DFT results

Al₂LaLuO₆ (P3̄m1) by revTPSS → mean atomic volume 12.2 A^3/atom
AgCl₆Cs₂In (Fm3̄m), with the lattice vectors of Cs₂AgInBr₆ by PBE+D3(BJ) (remark: doubtful) → hole effective mass (harmonic mean over directions) 0.846 m_e